Simulation summary

crystal & case & method & remark & computed energy band gap (counting any defect levels) [eV] \\
\hline
w-Al0.75Sc0.25N:La with La at 16.7% of cation sites & zero pressure, one Al28Sc12La8N48 SQS & r2SCAN+rVV10 & the same calculation in HSE06 missed its lab check & 2.50 \\
antipolar Pbca phase of Hf0.5Zr0.5O2 with 6.25% Ti substitution on the cation sublattice & Hf15Zr15Ti2O64 SQS supercell, one configuration, matched to the polar phase's (111) plane at -2% biaxial strain, own lowest-energy orientation & HSE06 on r2SCAN+rVV10 geometries & not checked against measurements & 4.77 \\
monoclinic (P21/c) HfO2 with La on 6.25% of the cation sites, Si on 3.12% of the cation sites and compensating vacancies on 1.56% of the O sites & stress-free, one quasi-random Hf29La2SiO63 cell & DFT-r2SCAN & not checked against measurements & 4.71 \\
monoclinic (P21/c) ZrO2 with Ti on 6.25% of the cation sites & clamped to the polar phase's (001) plane at +3% biaxial strain, in its own lowest orientation, one quasi-random Zr30Ti2O64 cell & DFT-PBEsol & not checked against measurements & 3.07 \\